Compound & Space group & Method & Result \\
\hline
BaMgZn2Ga & Imm2 & r²SCAN & states at the Fermi level per eV per atom of its element (Ba 5d) 0.93; states at the Fermi level per eV per atom of its element (Zn 3d) 0.008; states at the Fermi level per eV per atom of its element (Ga 4s) 0.044; states at the Fermi level per eV per atom of its element (Ga 4p) 0.75 \\
SnNbTa4 & C2/m & r²SCAN & states at the Fermi level per eV per atom of its element (Ta 5d) 0.86; states at the Fermi level per eV per atom of its element (Nb 4d) 0.52; states at the Fermi level per eV per atom of its element (Sn 5s) 0.031; states at the Fermi level per eV per atom of its element (Sn 5p) 0.11 \\